{"compound": "HfTi2N", "space_group": "C2/m", "method": "DFT-r2SCAN", "magnetic moment per atom [μ_B/atom]": 0.00}
{"compound": "CoZn2", "space_group": "I4_1/amd", "method": "DFT-r2SCAN", "bulk modulus B [GPa]": 125}
{"compound": "Na2InAlTe4", "space_group": "I-4", "method": "Boltzmann equation in the hybrid HSE06", "wave-like tunneling fraction of κL at 300 K from the Boltzmann transport equation with HSE06 [%]": 9.00, "lattice thermal conductivity anisotropy ratio κ_max/κ_min at 300 K (BTE, HSE06)": 1.05, "HSE06 Boltzmann-transport lattice thermal conductivity κl along the poorest-conducting direction at 300 K [W/(m K)]": 0.92, "average fractional linewidth Γ/ω at T = 300 K from the HSE06 phonon BTE [%]": 3.90, "HSE06 lattice thermal conductivity κ_lat at 300 K, averaged over x, y and z [W/(m K)]": 0.952}
{"compound": "La3RhO6", "space_group": "P2_1/c", "system": "temperature: 300", "method": "Boltzmann equation in r2SCAN", "r2SCAN direction-averaged lattice thermal conductivity κL at 300 K [W/(m K)]": 1.98, "κ_lat along the lowest-conductivity axis (T = 300 K, BTE, r²SCAN) [W/(m K)]": 1.96, "lattice thermal conductivity anisotropy ratio κ_max/κ_min at 300 K (BTE, r2SCAN)": 1.02, "mean relative phonon linewidth at 300 K (BTE, r2SCAN) [%]": 3.58, "coherence fraction κC/(κP + κC) at 300 K from r2SCAN BTE calculations [%]": 31.03}